First-principles data

- amorphous Si$_3$N$_4$ with 4.3×10¹⁴ cm⁻² NH$_2$ and 4.3×10¹⁴ cm⁻² NH, reaction [C5H7O2]* + MoOF4 → F* + [C5H7O2]MoOF3 at a full inhibitor layer of acetylacetone (enol) (bound by Hacac + NH2* → C5H7O2* + NH3; 3.4 per nm²), less one molecule per cell,, 1.16 nm² supercell: optB88-vdW//r2SCAN+rVV10 (remark: not checked against measurements; an unconfirmed saddle; its edge-sharing tetrahedra may be unusually reactive; one patch of a glass that a learned potential made; the slab has a lower form) transition-state energy (relative to the separated reactants) 1.04 eV, activation barrier (from the adsorbed state) 2.31 eV
- clean tungsten (110) surface, reaction AcOH → C2H3O2* + H* (by C-H scission; AcOH = acetic acid), 1.13 nm² supercell: rev-vdW-DF2//r2SCAN+rVV10 (remark: r2SCAN+rVV10 missed its lab check on barriers) transition-state energy (relative to the separated reactants) -0.96 eV